Ga$_2$NSb [Pmc2$_1$], under 8 GPa; r2SCAN+D3(BJ)-ATM; near-Fermi-level density of states (DOS, window half-width ≈ 0.2 eV) 0.162 states/eV per atom
TiWS$_2$Se$_2$ [P-6m2]; optB88-vdW; near-Fermi-level density of states (DOS, window half-width ≈ 0.2 eV) 0.191 states/eV per atom
AuPtRuV [Pmmm], (100) in-plane biaxial strain of +3%, no out-of-plane cell relaxation; GGA-PBEsol; near-Fermi-level density of states (DOS, window half-width ≈ 0.2 eV) 1.019 states/eV per atom; average Fermi velocity 2.631 10⁵ m/s; spin polarization near the Fermi level 51.60 %; maximum local spin moment 0.962 μ_B; strain energy 41.15 meV atom⁻¹; ⟨σ$_∥$⟩ (tension positive) 14.01 GPa
ZnPd$_2$Sc [P4/mmm]; r2SCAN meta-GGA; near-Fermi-level density of states (DOS, window half-width ≈ 0.2 eV) 0.595 states/eV per atom; average Fermi velocity 4.099 10⁵ m/s; directionally averaged bare plasma frequency 4.858 eV; in-plane Drude plasma frequency 3.814 eV; Drude plasma frequency for light polarized along c 6.458 eV; (ρλ)_avg over directions 12.22 10⁻¹⁶ Ω m²
ordered Hf$_{0.5}$Zr$_{0.5}$Rh$_2$ [F-43m]; WC; near-Fermi-level density of states (DOS, window half-width ≈ 0.2 eV) 1.038 states/eV per atom
Ga$_2$In$_2$NSb$_3$ [P3m1]; GGA-PBEsol; near-Fermi-level density of states (DOS, window half-width ≈ 0.2 eV) 0.196 states/eV per atom
BiCu$_3$S$_2$Te$_2$ [Cmm2]; MS-PBEl; near-Fermi-level density of states (DOS, window half-width ≈ 0.2 eV) 0.401 states/eV per atom
OsOCl$_2$ [Immm]; r2SCAN+D3(BJ); near-Fermi-level density of states (DOS, window half-width ≈ 0.2 eV) 0.217 states/eV per atom; average Fermi velocity 8.232 10⁵ m/s
IrLaMgGe$_2$ [I-4m2]; GGA-PBEsol; near-Fermi-level density of states (DOS, window half-width ≈ 0.2 eV) 0.471 states/eV per atom; G$_H$ 59.53 GPa; Young's modulus (Voigt–Reuss–Hill average) 151.3 GPa; single-crystal elastic constant C11 165.6 GPa; single-crystal elastic constant C12 79.52 GPa; single-crystal elastic constant C13 78.40 GPa
Ca2ScSe3 [Immm], on the lattice of Ca2LaSe3; r2SCAN+SOC; near-Fermi-level density of states (DOS, window half-width ≈ 0.2 eV) 0.537 states/eV per atom
PbFe$_5$ [P-3m1]; r2SCAN meta-GGA; near-Fermi-level density of states (DOS, window half-width ≈ 0.2 eV) 0.507 states/eV per atom; spin polarization near the Fermi level -32.78 %; maximum local spin moment 2.921 μ_B
AuNi$_2$W [P4/mmm], cell parameters taken from WNi$_2$Cu; HSE12+SOC; near-Fermi-level density of states (DOS, window half-width ≈ 0.2 eV) 0.322 states/eV per atom; average Fermi velocity 7.020 10⁵ m/s